Simulation summary

amorphous In-Zn oxide (In:Zn = 2:1), metal with a share of the trapped electrons at an O vacancy (charge 0); LAK ΔSCF on r2SCAN geometries (remark: not checked against measurements; a learned potential made the glass; some sites may ionize in a larger cell; some sites aren't minima in HSE06; some sites include a lasting rearrangement of the glass); In 3d XPS binding-energy shift from the element's average in the defect-free film (mean over the 3 sites 5-fold coordinated by O): -0.43 eV
Ge(111), with one H on each top Ge atom, etch step (*Ge)3GeH + NF2(g) → (*Ge)3Ge• + NHF2(g) (NF2• taking H), 1.25 nm² cell; HSE06-D3(BJ)//r2SCAN+rVV10 (remark: this method missed its lab check on barriers; semilocal DFT tends to lower or remove radicals' barriers); forward barrier from the adsorbed state: 0.35 eV; energy of the transition state with respect to the infinitely separated reactants: 0.26 eV; reverse activation barrier with respect to the adsorbed final state: 0.61 eV; overall energy barrier (largest increase from any state to a subsequent one, including desorption): 0.35 eV
organosilicate glass (SiCOH) with CH2 as a quarter of its bridges (modelled as Si32C16O48H32), reaction Si-C + HBr → Si-Br + H-C of one molecule with one Si-C bond, at one 1.87 Å bond picked for a low transition state, with the attacked Si bonded to 2 O and 2 C, and the leaving C to 2 H and 2 Si at angles of 108°, 108° and 120° to the bond, at the transition state; r2SCAN+rVV10 (remark: the glass is a bond-switching model); Si–C distance (attacked atom to leaving atom): 2.57 Å; Si···Br separation of the attacked centre and the guest molecule's Br: 3.32 Å; r(Br_mol···H_transferred): 2.41 Å; leaving C–transferred H separation: 1.14 Å
zirconium dioxide in #29, polar o-phase (b < c < a setting), uniaxial tensile stress along [001], lateral stresses relaxed; HSE06 on r2SCAN geometries (remark: the same calculation in r2SCAN missed its lab check; the functionals may not fail in the same way); ideal tensile strength estimated at the r2SCAN peak strain: 22.8 GPa